First-principles data

With DFT-r2SCAN, we obtain for Si: silicon with 3 Ag and 1 H added, structure fe2a3a an E − E$_{initial}$ of -2.05 eV.